DFT results

| Crystal | System | Method | Remark | Result |
|---|---|---|---|---|
| gas-phase dissociation ZnMe2(NCMe) → ZnMe2 + MeCN | NCMe: acetonitrile | r2SCAN-D4//ωB97X-D3(BJ) | not checked against measurements | dissociation energy at 0 K 0.17 eV |
| formation of H₂O and Ge(OH)(GeH₃)(SiH₃)(OGeH₃) from H₂O₂ and Ge(OH)(GeH₃)₂(SiH₃) in aqueous solution | solutes in molecular (undissociated) form, 1 M in pure water, implicit solvation only | r2SCAN-D4/SMD//B3LYP-D4 | checked against only a few measurements | free-energy change ΔG from reactants to products at 25 °C -355.4 kJ/mol |